Simulation summary

Q: What does rev-vdW-DF2//r2SCAN+rVV10 give for the reaction O-H* + AlHMe2 → O-AlMe2* + H2 (first ligand exchange) on monoclinic HfO2(-111) hydroxylated to 2.3 terminal OH/nm² and 2.3 bridging OH/nm² (A_cell = 1.31 nm²) (remark: not checked against measurements)?
A: The adsorption energy before reaction (negative if bound) is -2.31 eV, the reaction energy (from the separated reactants to the separated products) is -2.88 eV, the reaction energy (from the separated reactants to the adsorbed products, before desorption) is -2.95 eV and the desorption energy of the gaseous product is 0.07 eV.

Task: estimate the rev-vdW-DF2 result for the band of the Hf-Cl stretch of Cl bonded to Hf (the lower in wavenumber of 2 such; one mode per cell) at the reacting site after the step Ta-O-H* + HfCl4 → Ta-O-HfCl3* + HCl (earlier: TaCl5 binds at O-H and loses Cl as HCl, then H2O replaces the grafted group's Cl with OH, releasing HCl (four times)) on OH-terminated α-cristobalite SiO2(101) with 4.9 single Si-OH groups per nm² (1.6 nm² per periodic cell) (remark: such values missed their lab check in r2SCAN+rVV10; the product may have lower forms; less sure, as it couples to atoms that were held).
Answer: harmonic wavenumber 305 cm-1

Task: estimate the rev-vdW-DF2 result for the reaction MoH2Cp2* → MoH2(cyclo[CCHCHCHCH])(Cp)* + H* on Si-terminated tetragonal MoSi2(112) precovered with 4.8 CH3 per nm² (slab cell with a surface area of 1.65 nm²) (remark: this method missed its lab check on clean surfaces' barriers; it binds differently on the clean surface).
Answer: energy of the transition state less that on the clean surface, both relative to the gas 1.16 eV

Q: What does r2SCAN+rVV10 give for the reaction Al* + F* + C2H6(g) → Al(C2H5)* + HF(g) at a top Al atom (originally bonded to 6 F) on α-AlF3(01-12) at its sixfold-coordinated site (1.92 nm² slab cell) (remark: not checked against measurements)?
A: The reaction energy of the ligand's uptake is 2.20 eV.

Q: What does binary-encounter-Bethe (BEB) theory on G0W0 levels//ωB97X-D3(BJ) give for gaseous WFCl2 (name: dichlorofluorotungsten) (remark: not checked against measurements)?
A: The total electron-impact ionization cross section at 10 eV is 0.193 Å², the total electron-impact ionization cross section at 12 eV is 0.608 Å², the total electron-impact ionization cross section at 15 eV is 2.06 Å², the total electron-impact ionization cross section at 20 eV is 5.13 Å², the total electron-impact ionization cross section at 30 eV is 9.17 Å² and the total electron-impact ionization cross section at 50 eV is 12.3 Å².

Task: estimate the HSE06 result for a Pt interstitial (Pt_i) in tungstic oxide (WO3) in P21/c (remark: a lower state may be missing; a charge may not be stable; the carriers may be the host's own; this method missed its lab check on levels).
Answer: zero phonon line (electron capture at charge +5) 2.71 eV, relaxation energy (electron capture at charge +5) 0.98 eV, mean phonon energy (electron capture at charge +5) 47 meV, classical barrier to nonradiative capture (electron capture at charge +5) 0.77 eV, emission peak if radiative (electron capture at charge +5) 1.73 eV and emission width at 300 K (electron capture at charge +5) 0.59 eV

Q: What does r2SCAN on r2SCAN+rVV10 geometries give for a C atom (in C4F5; bonded to 2 F and C, and to Ga of the surface) of reacted hexafluorobutadiene (split into F (on Ga) and C4F5 (on Ga and O)) on bare β-Ga2O3(010) (coverage 0.73 per nm²) (remark: the surface is metastable, as it has a lower form; other products may be lower)?
A: The Bader charge of C (ground state) is 0.90 e, the Bader charge of C (with the core hole, counting its charge) is 0.23 e and the adsorbate's gain of Bader electrons with the core hole (which overstates the charge transfer) is 0.51.

Q: What does LDA on rescaled PBEsol geometries give for the step along [001] on the (110) surface of tungsten silicide (WSi2) (C11b structure, unreconstructed, monolayer-high step) (remark: not checked against measurements; fitted to a few narrow terraces)?
A: The step-step repulsion coefficient A (in an energy per length of A/w² for terraces of width w) is 805 meV Å.